First-principles data

O4SiTi (P63mc, No. 186) / DFT-PBEsol / energy of formation -2.93 eV/atom